CoCuAg8 in Cmmm was studied in EAM (force field) (remark: not the ground state), where its bulk modulus B0 equals 112 GPa.
Cs2H2SeS in No. 6 was studied in r²SCAN+D3(BJ)-ATM, where its direction-averaged optical dielectric constant equals 2.765 and its directionally averaged long-wavelength refractive index equals 1.663.
Within DFT-PBEsol, ScHfNO2 in I212121 is found to have a bulk modulus B0 of 205 GPa.
Mg2Hg3Se3Te2 in R3m (-3% biaxial strain in the (0001) plane) was studied in hybrid DFT (HSE06), where its strain-induced change in total energy equals 14.37 meV atom⁻¹ and its mean in-plane stress σ∥ (positive = tensile) equals -2.556 GPa.
Within rSCAN, ordered V3W0.5Mo0.5 in No. 38 is found to have a mean density of states in a window of roughly ±0.2 eV centred on EF of 1.299 states/eV per atom.
Within r²SCAN+D3(BJ), ordered GaP0.2As0.8 in No. 119 is found to have a theoretical band gap of 1.3 eV. Experimentally, GaP0.2As0.8 (alloy, F-43m) has a band gap of 1.67 eV (polycrystal, 1e+17 carriers per cm³, 300 K, direct, electroreflectance).
Cd3Hg3Se2Te4 in No. 8 (uniaxial strain ε = -1.2% along [010]) was studied in DFT (r2SCAN), where its distance from Se to its farthest first-shell neighbor equals 2.727 Å and its average transverse strain equals 0.413 %.
YHfRuIr in I4/mmm was studied in hybrid DFT (HSE06), where its polycrystalline P-wave velocity equals 4.690 km/s, its vt (polycrystal) equals 2.541 km/s and its Debye temperature from elastic constants equals 320.1 K.
PdAuNiSn2 in P3m1 (+1% biaxial strain in the (10-10) plane) was studied in DFT (r2SCAN), where its minimum optical phonon frequency ω_min at the Γ point (imaginary modes negative) equals 54.47 1/cm.
Within PET-OMAD-S (machine-learned potential), aluminum gallium arsenide (Al2GaAs3) in No. 146 is found to have a mean atomic volume of 23 A^3/atom.
ZnAlAsSe in R3m was studied in hybrid DFT (HSE06), where its theoretical band gap equals 2.4 eV.
the Ti-Rh-Ag compound TiRhAg2 in No. 139 (under an applied pressure of 4.5 GPa) was studied in DFT (LDA), where its mean atomic volume equals 15 A^3/atom.
silver copper iodide (AgCu2I4) in No. 82 was studied in GFN1-xTB (tight binding), where its mean density of states in a window of roughly ±0.2 eV centred on EF equals 1.158 states/eV per atom, its G_VRH equals 8.66 GPa, its VRH Young's modulus equals 22.18 GPa, its stiffness matrix element C11 equals 22.88 GPa, its stiffness matrix element C12 equals 12.64 GPa and its stiffness matrix element C13 equals 13.28 GPa.
the Li-Ti-Pd-In compound LiTiPdIn in No. 216 was studied in DFT-PBEsol (remark: without LO-TO splitting), where its ω_max(Γ) equals 400 1/cm.
LaRhGa in C2/m was studied in SevenNet-l3i5 (machine-learned potential) (remark: doubtful: it relaxed to a cell whose proportions differ from the given one's by over 8%; without LO-TO splitting), where its ω_max(Γ) equals 181 1/cm.
Within hybrid DFT (HSE06), the Cr-Ir compound CrIr2 in No. 12 is found to have a mean atomic volume of 14 A^3/atom.